Formula; Space group; Case; Method; Remark; Result
SnGe; P3m1; -; revPBE+D3(BJ); -; DOS within ~0.4 eV of EF 0.121 states/eV per atom
ZnBi; Pbca; lead-for-bismuth substitution, 12.5% Pb doping; AM05; -; DOS within ~0.4 eV of EF 0.282 states/eV per atom
TiIrSi2; P21/m; neutral vacant iridium site, periodic cell with 32 atoms; DFT-PBE; -; DOS within ~0.4 eV of EF 0.507 states/eV per atom
fluorite-type Al2Cu; -; neutral aluminum on the copper site, periodic cell with 24 atoms; SCAN; -; DOS within ~0.4 eV of EF 0.265 states/eV per atom
Pd6GeSi2; P3; neutral Si-on-Pd antisite (11-fold site), 27-atom cell; r²SCAN+rVV10; -; DOS within ~0.4 eV of EF 0.244 states/eV per atom
Ag2Cu2Al; R3m; silicon-for-aluminum substitution, 25% Si doping; revTPSS; -; DOS within ~0.4 eV of EF 0.285 states/eV per atom
TaMoCN; P-6m2; neutral Mo-on-Ta antisite (next to 6 N), 32-atom cell; DFT-PBEsol; -; DOS within ~0.4 eV of EF 0.408 states/eV per atom
fluorite-type CoSi2; Fm-3m; -; DFT-PBEsol; -; DOS within ~0.4 eV of EF 0.365 states/eV per atom
1T-PtSe2; -; -; rev-vdW-DF2; -; DOS within ~0.4 eV of EF 0.246 states/eV per atom
Pb2CGe; R3m; -; DFT-PBEsol; -; DOS within ~0.4 eV of EF 0.277 states/eV per atom
In2NP; P3m1; neutral N vacancy, 36-atom cell; DFT (LDA); -; DOS within ~0.4 eV of EF 0.171 states/eV per atom
CsCl-type LaMg; -; -; DFT-r2SCAN; -; DOS within ~0.4 eV of EF 0.996 states/eV per atom
HfTiV2O8; Pm; -; DFT-PBE; -; "DOS within ~0.4 eV of EF 0.205 states/eV per atom; electron spin polarization in an energy window around EF 79.81 %; maximum spin magnetic moment on a single atom 0.997 μB"
Ti2CN; R-3m; neutral oxygen interstitial, periodic cell with 28 atoms; DFT (LDA); -; DOS within ~0.4 eV of EF 0.299 states/eV per atom
CoNi3Si8; Pmmm; -; PW91; -; DOS within ~0.4 eV of EF 0.213 states/eV per atom
Ga2NAs; R3m; carbon-for-nitrogen substitution, 1 of 7 replaced; MS2; -; DOS within ~0.4 eV of EF 0.120 states/eV per atom
cubic VC; -; titanium-for-vanadium substitution, 6.25% Ti doping; DFT (LDA); -; DOS within ~0.4 eV of EF 0.513 states/eV per atom
Cd3SSe2; P-3m1; -; DFT (LDA); doubtful: the average over energy may be far from the value at the Fermi level itself, and can even change the other way; DOS within ~0.4 eV of EF 0.285 states/eV per atom
WReO6; Fm-3m; -; DFT-r2SCAN; doubtful; DOS within ~0.4 eV of EF 0.143 states/eV per atom
HfTa2Nb2C5; Cm; -; DFT-r2SCAN; -; DOS within ~0.4 eV of EF 0.282 states/eV per atom
GeSi2C2Sn; P3m1; aluminum-for-silicon substitution (next to 4 C), 1 of 8 replaced; DFT (LDA); doubtful; DOS within ~0.4 eV of EF 0.080 states/eV per atom
HfZr2WO8; P-4m2; -; DFT-PBEsol; -; "DOS within ~0.4 eV of EF 0.294 states/eV per atom; mixing energy relative to Hf3WO8 and Zr3WO8 in the P-4m2 structure -0.748 meV atom⁻¹"
tetragonal HfH2; -; neutral nitrogen interstitial, periodic cell with 24 atoms; r²SCAN+rVV10; -; DOS within ~0.4 eV of EF 0.239 states/eV per atom
GeSSe; P-3m1; neutral Se vacancy, 54-atom cell; r²SCAN+D3(BJ); -; DOS within ~0.4 eV of EF 0.145 states/eV per atom